compound, space group, system, method, remark, (V_alloy − V_host) per Ge atom [Å3]
GaN, P63mc, "ordered alloy with Ge on 1 of 8 Ga sites, wurtzite structure, neutral Ga7GeN8 cell of symmetry P3m1", r²SCAN, good to about 1 Å³, 4.1